compound & space group & method & E$_{form}$ [eV atom⁻¹] \\
\hline
RbLiO & F-43m & GGA-PBEsol & -0.9 \\